We ran DFT (LDA) on Te4Sb3AsCl4 in Cm (-3% biaxial (001) strain at constant perpendicular cell length) and found that its theoretical smallest valence-to-conduction band gap at the same k-point is 0.724 eV.

We ran GW (G0W0 from HSE06) on K2CdSiO4 in I-4 and found that its theoretical smallest valence-to-conduction band gap at the same k-point is 5.972 eV.

When Pt2P3N in P21 (-4.5% strain along [010], no Poisson relaxation) is calculated with DFT (LDA), the theoretical smallest valence-to-conduction band gap at the same k-point is 0.823 eV.

We ran HISS+SOC on LiNaHgF6 in P312 (remark: doubtful) and found that its theoretical smallest valence-to-conduction band gap at the same k-point is 1.553 eV.